{"formula": "orthorhombic Na3Ta2NbO9", "sg": "Cmmm, No. 65", "xc": "r²SCAN", "theoretical smallest direct gap [eV]": 2.747}
{"formula": "monoclinic Na2YScSeS3", "sg": "Pm, No. 6", "xc": "PBE0", "theoretical smallest direct gap [eV]": 3.464}
{"formula": "trigonal Hf2TiSe3Te3", "sg": "P3m1, No. 156", "case": "under 0.5 GPa", "xc": "r²SCAN+D3(BJ)", "lowest optical phonon at the zone centre (negative if imaginary) [cm⁻¹]": 19.46}
{"formula": "tetragonal MnInAl", "sg": "P42/mmc, No. 131", "xc": "v2-sregTM", "remark": "not the ground state", "theoretical band gap [eV]": 0.00}
{"formula": "rhombohedral Hf2W3Mn", "sg": "R-3m, No. 166", "case": "keeping the Hf2Cr3Mn lattice", "xc": "MACE-MPA-0 (machine-learned potential)", "remark": "without LO-TO splitting", "highest zone-center phonon frequency [cm⁻¹]": 329}
{"formula": "MgTiAuZn", "sg": "F-43m", "case": "on the lattice of MgZrAuZn", "xc": "LDA", "remark": "without LO-TO splitting", "highest zone-center phonon frequency [cm⁻¹]": 248}
{"formula": "monoclinic Hg3STe2", "sg": "C2, No. 5", "xc": "MACE-MPA-0 (machine-learned potential)", "shear modulus (Hill average) [GPa]": 8.54, "Young's modulus (Hill average) [GPa]": 21.69, "Poisson's ratio (Hill average)": 0.271, "longitudinal speed of sound in a polycrystal [km/s]": 1.886, "transverse speed of sound in a polycrystal [km/s]": 1.058, "elastic Debye temperature [K]": 110.1}
{"formula": "triclinic ordered In0.75Ga0.25TeI", "sg": "P1, No. 1", "xc": "optPBE-vdW", "energy of mixing from InTeI and GaTeI in the C2/m structure [meV/atom]": 3.124}
{"formula": "orthorhombic CoCuIn2", "sg": "Imm2, No. 44", "xc": "HSE06", "remark": "doubtful: the cell isn't fully relaxed", "net magnetic moment [μB per atom]": 0.48}
{"formula": "Ni2Ga2Sn", "sg": "P-3m1", "xc": "PET-OMat-S (machine-learned potential)", "elastic constant C44 [GPa]": 38.76, "Poisson's ratio (Hill average)": 0.325, "longitudinal speed of sound in a polycrystal [km/s]": 4.528, "transverse speed of sound in a polycrystal [km/s]": 2.308, "elastic Debye temperature [K]": 307.2}
{"formula": "monoclinic ordered Hf0.5Zr0.5Se2", "sg": "C2/m, No. 12", "xc": "r²SCAN+rVV10", "mean distance from the Zr site to its 6 nearest neighbours [Å]": 2.690}
{"formula": "orthorhombic V7Al", "sg": "Cmmm, No. 65", "xc": "N12", "density of states within about 0.2 eV of the Fermi level [states/eV per atom]": 1.340}